- adsorbate-free Si(001)-(2×1) strained biaxially by −3.0% in the surface plane, reaction Ga (adatom) + Si (top layer) → Ga (top layer) + Si (adatom) (incorporation of an adatom), 2.22 nm² surface cell: r2SCAN+rVV10 mean Ga–host bond length (Ga as an adatom) 2.58 Å, average Ga–substrate bond length for Ga incorporated in the top layer 2.36 Å